formula	case	method	remark	log10 of the equilibrium fractional coverage by the intact molecule, ignoring reactions (400 °C)
amorphous SiO2 with 4.1 OH per 100 Å² of surface	MoCl5 adsorbed on a full inhibitor layer of CF3COOH (bound by CF3COOH + OH* → C2O2F3* + H2O; 3.4 per nm²), at a gas pressure of 10 Pa, in a 1.45 nm² simulation cell	transition-state theory on rev-vdW-DF2//r2SCAN+rVV10	not checked against measurements; one patch of a glass that a learned potential made; the slab has a lower form; with estimated vibrations	-10.3